First-principles data

Y7La2 [P-31m, #162]
functional: r2SCAN
shortest Y–Y bond length: 3.61 Å
shortest La–La bond length: 3.66 Å
shortest La–Y bond length: 3.66 Å

IrBa6P [P-31m, #162]
functional: r2SCAN+rVV10
Ir local moment: 0.04 μ_B

IrNiSr2O6 [P1, #1]
functional: r2SCAN+U shifted to the HSE06 gap
n(589 nm) at 51° from the b axis: 2.95
n at 589 nm along the indicatrix axis 56° from the crystallographic c axis: 3.00
n (λ = 589 nm, E at 26° to a): 3.26

InSr2N [Cmcm, #63]
functional: r2SCAN+rVV10
unscreened plasma energy of the conduction electrons: 2.53 eV
lowest of the three principal unscreened plasma energies: 0.80 eV
position of the lowest plasmon resonance: 7.48 eV
solar absorptance αs (opaque): 55 %
VLT (10 nm film): 41 %
spectral extent of optical hyperbolicity: 0.98 eV

MnCaO3 [I4/mmm, #139]
functional: r2SCAN+U
Mn 3d orbital occupancy per atom: 4.8
centroid of the occupied Mn 3d PDOS (E_VBM = 0): -4.26 eV
O 2p orbital occupancy per atom: 5.1
centroid of the occupied O 2p PDOS (E_VBM = 0): -2.61 eV

Li2IrAgH6 [P-3m1]
functional: HSE06
calculated electronic band gap: 3.0 eV

Cs2Pd3P4O14 [Cmc21, #36]
functional: r2SCAN
mean Bader charge on cesium atoms: 0.93 e
mean Bader charge on palladium atoms: 1.00 e
mean Bader charge on phosphorus atoms: 3.85 e
mean Bader charge on oxygen atoms: -1.45 e

MgCu2-type Fe2Yb
functional: r2SCAN
Yb 5d orbital occupancy per atom: 2.3
ytterbium 5d band centre (filled states only, Fermi level at zero): -2.44 eV
Yb 4f orbital occupancy per atom: 13.6
ytterbium 4f band centre (filled states only, Fermi level at zero): -0.47 eV
Fe 3d orbital occupancy per atom: 6.7
iron 3d band centre (filled states only, Fermi level at zero): -2.67 eV

K2CrHf2S6 [C2/m]
functional: r2SCAN
E above hull: 0.0 meV atom⁻¹
E_coh: 4.87 eV/atom
ρ_calc: 4.24 g/cm3
energy of formation including the spin-orbit interaction: -1.627 eV/atom

AlCu2MgLa [I-4m2, #119]
functional: r2SCAN
unscreened plasma energy of the conduction electrons: 4.98 eV
lowest of the three principal unscreened plasma energies: 4.32 eV
position of the lowest plasmon resonance: 12.30 eV
quasi-static Q_LSPR (−ε1/ε2) at 633 nm: 0.42
solar absorptance αs (opaque): 33 %
VLT (10 nm film): 30 %

Ir4MnSr2Ge3 [P-4m2, #115]
functional: r2SCAN
Ge 4p orbital occupancy per atom: 3.0
germanium 4p band centre (filled states only, Fermi level at zero): -3.99 eV

SnCeRb2S4 [P2/m, #10]
functional: r2SCAN+rVV10 shifted to the HSE06 gap
long-wavelength index of refraction: 2.67
optical dielectric constant: 7.15
RI at 589 nm: 2.18
zero-frequency electronic birefringence Δn(0): 0.738
optical birefringence at 589 nm: 0.744
direct absorption edge (α = 1 μm⁻¹): 1.07 eV

Pt2LaSr [P4/mmm, #123]
functional: r2SCAN
La 5d orbital occupancy per atom: 2.2
lanthanum 5d band centre (filled states only, Fermi level at zero): -3.16 eV
La 4f orbital occupancy per atom: 0.2
lanthanum 4f band centre (filled states only, Fermi level at zero): -2.72 eV
Pt 5d orbital occupancy per atom: 9.2
platinum 5d band centre (filled states only, Fermi level at zero): -2.99 eV

Ga6IrY [P4/mmm, #123], 193Ir Mössbauer spectrum
functional: r2SCAN
δ(Ir) relative to metallic Ir: 0.30 mm/s

AlZnAu6Sr2 [C2/m, #12]
functional: r2SCAN
unscreened plasma energy of the conduction electrons: 4.22 eV
lowest of the three principal unscreened plasma energies: 3.37 eV
quasi-static Q_LSPR (−ε1/ε2) at 633 nm: 0.65
solar absorptance αs (opaque): 33 %
VLT (10 nm film): 31 %
spectral extent of optical hyperbolicity: 0.00 eV

YSc4Sb5 [Immm]
functional: r2SCAN+rVV10
Vzz at the Y nucleus: -2.13 ×10²¹ V/m²
ηQ(Y): 0.13

LaCuZn2Al [Imm2]
functional: r2SCAN
position of the reflectivity dip: 640 nm
reflectance at the dip: 51 %

LaMgAuZn2 [Imm2]
functional: r2SCAN
ε2^inter(3 eV): 9.0
ε2^inter(5 eV): 5.2

C12H10Br4 [P-1, #2]
functional: r2SCAN+rVV10
cell volume per atom: 12 Å3/atom

NpPbKCl6 [P-31c, #163]
functional: r2SCAN+U
Vzz at the Cl nucleus: -4.61 ×10²¹ V/m²
ηQ(Cl): 0.63
absolute value of the nuclear quadrupole coupling constant of chlorine: 9.12 MHz
position of the highest-frequency peak in the chlorine NQR spectrum: 4.85 MHz

LaSrC4 [C2/m, #12]
functional: r2SCAN
C46: 17.6 GPa

NpTm3Rb3S8 [R-3m, #166]
functional: r2SCAN+rVV10
me* (DOS): 5.8 m₀
conduction-band effective DOS at 300 K: 3.5e+20 cm⁻³
E(next same-spin CB) − E(lowest CB): 0.00 eV
spin splitting between the conduction band edges: 0.72 eV
hole effective mass: 2.3 m₀
DOS effective mass m*_DOS (holes): 1.6 m₀

NbZnGa2 [P4/mmm]
functional: r2SCAN
ε2^inter(3 eV): 14
ε2^inter(5 eV): 17

PtCuAu3 [C2/c]
functional: r2SCAN
orbital-resolved DOS at EF for Pt 5d (eV⁻¹ per Pt atom): 0.40
orbital-resolved DOS at EF for Cu 3d (eV⁻¹ per Cu atom): 0.10
orbital-resolved DOS at EF for Au 5d (eV⁻¹ per Au atom): 0.11